DFT results

Na2Li2CaP2 (R-3m) by WC (remark: doubtful) -> hole eff. mass (directional harmonic avg.) 0.379 m_0
Pb2CdSe2Te (P3m1) by DFT-PBEsol (remark: doubtful: the gap is so narrow that the bands may be inverted) -> hole eff. mass (directional harmonic avg.) 0.384 m_0
IrPS (Pmn2_1) by DFT-PBEsol -> hole eff. mass (directional harmonic avg.) 0.402 m_0, polycrystalline shear modulus in the Voigt-Reuss-Hill approximation 115.6 GPa, Young's modulus (Voigt–Reuss–Hill average) 291.5 GPa, Poisson's ratio from the Hill-averaged bulk and shear moduli 0.261, polycrystalline longitudinal elastic wave velocity vl 6.241 km/s
NaAlPb2O6 (R3) by DFT-r2SCAN (remark: doubtful) -> hole eff. mass (directional harmonic avg.) 3.083 m_0